crystal & system & functional & remark & switching barrier [meV per 10-atom cell] \\
\hline
a CuInP2S6-type monolayer of CuInP2S6 & at +2% biaxial strain, uniform polarization reversal at fixed lattice & DFT (PBEsol) & not checked against measurements & 243.29 \\